YZrAs2 (R-3m) | r2SCAN | mean Bader basin volume (Y) 15.3 Å³ | mean Bader basin volume (Zr) 14.8 Å³ | mean Bader basin volume (As) 29.4 Å³
hexagonal TiPtGa (P63/mmc) | r2SCAN | mean spins with what they induce (Ti) 0.54 μB
triclinic C26H22N4O6 (P-1) | r²SCAN+rVV10 | elastic constant (C24) 2.2 GPa | elastic constant (C25) 0.8 GPa | elastic constant (C26) 5.7 GPa | elastic constant (C34) -4.7 GPa | elastic constant (C35) -3.6 GPa | elastic constant (C36) 1.0 GPa
cubic Ni6Zn2B (Fm-3m) | r2SCAN | mean Bader basin volume (Ni) 11.2 Å³ | mean Bader basin volume (Zn) 11.1 Å³ | mean Bader basin volume (B) 6.5 Å³
tetragonal RbNaMg2As2 (P4mm) | r²SCAN + SOC | valence spin splitting 0.00 meV | conduction spin splitting 0.00 meV | conduction spin splitting coefficient α 0.09 eV Å
Hf3Zr3CrBi2 (P-62m) | r2SCAN | resistivity times mean free path along worst axis 57.4 ×10⁻¹⁶ Ω m² | spin polarisation of current 40 %
Na2NiCoF6 (P21/c) | r²SCAN+U | effective density of valence states at 300 K 7.5e+20 per cm³ | distance to the next valence band of its spin 0.00 eV | distance to the valence top of the other spin 0.81 eV
hexagonal K2Te2 (P-62m) | r²SCAN+rVV10 | electrons per atom (filled shells, K 3p) 6.0 | band centre from the valence band top (filled shells, K 3p) -13.96 eV | electrons per atom (filled shells, Te 5s) 1.8 | band centre from the valence band top (filled shells, Te 5s) -10.28 eV | electrons per atom (filled shells, Te 5p) 4.8 | band centre from the valence band top (filled shells, Te 5p) -1.65 eV
CsHg2MnI8 (P-1) | r²SCAN+U+rVV10 | computed band gap 0.00 eV
monoclinic Cu2HfS3 (P21/m) | r2SCAN | nearest neighbours (Cu–S) 2.24 Å | nearest neighbours (Hf–S) 2.52 Å
hexagonal MnIrGe (P-62m) | r2SCAN | states at the Fermi level 0.26 per eV per atom
orthorhombic KCaReH9 (Pnma) | r2SCAN | field gradient Vzz (K) -0.93 ×10²¹ V/m² | field gradient's asymmetry (K) 0.15 | quadrupole coupling size (K) 1.36 MHz | highest NQR line (K) 0.683 MHz | field gradient Vzz (Ca) -1.23 ×10²¹ V/m² | field gradient's asymmetry (Ca) 0.12